Calculations on the gas-phase dissociation W(CF3)F5⁻ → WF5 + CF3⁻ with ωB97M-V//ωB97X-D3(BJ) (remark: not checked against measurements) yield a reaction energy for dissociation at 0 K of 3.70 eV.
With DFT (r2SCAN), we obtain for N_O in amorphous In-Ga-Zn-O (In:Ga:Zn = 2:1:3) (charge -1, as a nitride ion, with N bonded to Zn at 1.95 Å, Zn at 1.97 Å, Ga at 2.07 Å, In at 2.12 Å) (remark: a learned potential made the glass) a highest harmonic wavenumber of the defect with the host atoms frozen of 594 cm⁻¹ and an AIM charge q(N) of that atom of -1.54 e.